| compound | symmetry | case | method | remark | result |
|---|---|---|---|---|---|
| carbon-depositing step CH2C* → CH2* + C* on silicon-terminated NbSi2(10-12) | - | - | r2SCAN+rVV10//rev-vdW-DF2 | the same calculation in rev-vdW-DF2 missed its lab check | activation barrier from the adsorbed reactant 1.24 eV |
| Al(N(CH3)2)3F* → Al(N(CH3)2)2F* + N(CH3)2* on the Al-terminated Al3Ta(110) surface | - | - | rev-vdW-DF2 | this method puts whole depositions too far uphill | reaction energy (each species adsorbed separately) -0.95 eV |
| Rh | Fm-3m | hydrogen atoms inserted at random interstitial positions, defect-to-lattice-site ratio 12.0:100 | PBEsol | - | root-mean-square displacement of the atoms from their lattice sites 0.04 Å; largest principal strain against the perfect crystal at equal volume (in any cell, uncertain by up to 2 points) 0.1 %; mean number of Rh neighbors of an interstitial 6 |
| gas-phase reaction Mo(C6H6)(CO)3 → Mo(CO)3 + C6H6 | - | - | ωB97M(2)//PBE0-D3(BJ) | not checked against measurements | bond dissociation enthalpy at 298 K 292.8 kJ/mol |